Computed values

PuNa2O3 (C2/c); hybrid DFT (HSE06); calculated lowest direct bandgap 3.03 eV